- Sc2TiN3 [I4/mmm]: r²SCAN (remark: 100% if the elements aren't told apart) surface area fraction of the dominant form on the equilibrium crystal shape 66 %
- rhombohedral rubidium bismuth telluride RbBiTe$_{2}$ [R$\bar{3}$m]: r²SCAN+rVV10 atomic volume 38 A^3/atom
- orthorhombic palladium copper silicide Pd$_{4}$Cu$_{3}$Si [Fmmm], no spin: r²SCAN mass per unit volume 10.17 g/cm3, cohesive energy 4.41 eV/atom, total DOS at the Fermi energy 0.281 per eV per atom
- cubic magnesium zinc selenide Mg$_{3}$ZnSe$_{4}$ [P$\bar{4}$3m], carriers: holes: PBEsol, with HSE06's band energies full-matrix-element hole mobility along the axis where it is largest 21 cm2/V·s, hole mobility weighted by the density-of-states effective mass to the power 3/2 51 cm2/V·s, hole transport relaxation time τ$_{h}$ 14 fs, p-type Seebeck coefficient magnitude predicted by that model for 10¹⁸ carriers/cm³ 520 μV/K, acoustic-phonon contribution to the hole resistivity, to the nearest 5% 15 %, valence-band DOS mass m*$_{DOS}$ based on HSE06 band energies 1.78 mₑ